Task: estimate the DFT-PBE result for AgCuAl2 [No. 123].
Answer: D(E) averaged from about 0.2 eV below to about 0.2 eV above EF 0.376 states/eV per atom and avg. Fermi velocity vF 9.165 10⁵ m/s

Task: estimate the DFT (LDA) result for TaHf2C3 [No. 164].
Answer: D(E) averaged from about 0.2 eV below to about 0.2 eV above EF 0.238 states/eV per atom

Task: estimate the DFT-PBEsol result for ruthenia [No. 136] (ε_[110] = -0.5%, uniaxial).
Answer: D(E) averaged from about 0.2 eV below to about 0.2 eV above EF 0.557 states/eV per atom, direction-averaged Drude plasma frequency 3.661 eV, product of resistivity and electron mean free path, averaged over directions 11.65 10⁻¹⁶ Ω m², E(ε) − E(0) 0.368 meV/atom and applied uniaxial stress (σ > 0 for tension) -2.281 GPa
Experiment gives unstrained RuO2 (P42/mnm) a plasma energy of 5.22 eV (Drude term of Drude-Lorentz fit, bulk).

Q: What does PW91 give for hexagonal close-packed elemental thallium?
A: The D(E) averaged from about 0.2 eV below to about 0.2 eV above EF is 0.430 states/eV per atom and the avg. Fermi velocity vF is 10.91 10⁵ m/s.

Q: What does DFT-PBEsol give for TaP [P-6m2] (on the lattice of MoP)?
A: The D(E) averaged from about 0.2 eV below to about 0.2 eV above EF is 0.152 states/eV per atom and the avg. Fermi velocity vF is 4.626 10⁵ m/s.

Task: estimate the DFT-PBEsol result for L12 LuAl3.
Answer: D(E) averaged from about 0.2 eV below to about 0.2 eV above EF 0.325 states/eV per atom, avg. Fermi velocity vF 7.368 10⁵ m/s, direction-averaged Drude plasma frequency 6.095 eV and product of resistivity and electron mean free path, averaged over directions 12.52 10⁻¹⁶ Ω m²

Task: estimate the DFT-PBE result for AgCuGe2 [P-3m1] (on the lattice of AgCuSn2).
Answer: D(E) averaged from about 0.2 eV below to about 0.2 eV above EF 0.390 states/eV per atom and avg. Fermi velocity vF 8.072 10⁵ m/s

Q: What does DFT-PBE give for purple plague (AuAl2) [Fm-3m]?
A: The D(E) averaged from about 0.2 eV below to about 0.2 eV above EF is 0.303 states/eV per atom and the avg. Fermi velocity vF is 10.89 10⁵ m/s.

Task: estimate the DFT-PBEsol result for NbRuGe2 [No. 119].
Answer: D(E) averaged from about 0.2 eV below to about 0.2 eV above EF 0.747 states/eV per atom and avg. Fermi velocity vF 4.018 10⁵ m/s

Q: What does DFT-r2SCAN give for AlB2-type LuB2 [P6/mmm]?
A: The D(E) averaged from about 0.2 eV below to about 0.2 eV above EF is 0.261 states/eV per atom, the avg. Fermi velocity vF is 7.273 10⁵ m/s, the direction-averaged Drude plasma frequency is 5.835 eV, the ħω_p,ab is 5.916 eV, the c-axis Drude plasma frequency is 5.668 eV and the product of resistivity and electron mean free path, averaged over directions is 10.99 10⁻¹⁶ Ω m².

Task: estimate the DFT-PBE result for Cu3Au [No. 225].
Answer: D(E) averaged from about 0.2 eV below to about 0.2 eV above EF 0.303 states/eV per atom and avg. Fermi velocity vF 10.82 10⁵ m/s

Q: What does DFT (LDA) give for rock salt carborundum [No. 225]?
A: The D(E) averaged from about 0.2 eV below to about 0.2 eV above EF is 0.137 states/eV per atom.

Task: estimate the DFT-r2SCAN result for TiCd [No. 129] (ε_biax = +2% in the (001) plane).
Answer: D(E) averaged from about 0.2 eV below to about 0.2 eV above EF 0.628 states/eV per atom, avg. Fermi velocity vF 3.377 10⁵ m/s, direction-averaged Drude plasma frequency 3.991 eV, ħω_p,ab 4.114 eV, c-axis Drude plasma frequency 3.732 eV and product of resistivity and electron mean free path, averaged over directions 15.90 10⁻¹⁶ Ω m²

Task: estimate the DFT (LDA) result for ScAg2Al [Fm-3m].
Answer: D(E) averaged from about 0.2 eV below to about 0.2 eV above EF 0.396 states/eV per atom and avg. Fermi velocity vF 5.916 10⁵ m/s

Task: estimate the DFT-PBEsol result for LaGa6 [No. 221] (remark: doubtful: the average over energy may be far from the value at the Fermi level itself, and can even change the other way).
Answer: D(E) averaged from about 0.2 eV below to about 0.2 eV above EF 0.895 states/eV per atom

Task: estimate the LDA (VWN) result for TaHfC2 [No. 166] (lattice fixed to that of TaNbC2).
Answer: D(E) averaged from about 0.2 eV below to about 0.2 eV above EF 0.265 states/eV per atom and avg. Fermi velocity vF 7.625 10⁵ m/s